Simulation summary

Formula, Space group, Functional, Result
In₂AlAs₃, "Cm, No. 8", HSE12s, mean atomic volume 22.3 A^3/atom
Ti2NbSi3, P-6m2, GGA-PBEsol, formation energy from the elements -0.50 eV atom⁻¹